Task: estimate the r2SCAN result for CuCrHfS$_4$ (Imma).
Answer: mean phonon frequency 221 cm-1, Debye temperature of the mean phonon frequency 424 K, widest phonon gap 0 cm-1, zero point energy 41.1 meV/atom and isochoric specific heat at 298 K 0.371 J/(g K)

Q: What does r2SCAN+U give for TiV$_2$O$_4$ (Fd$\bar{3}$m)?
A: The mean phonon frequency (Ti) is 354 cm-1, the mean phonon frequency (V) is 257 cm-1 and the mean phonon frequency (O) is 431 cm-1.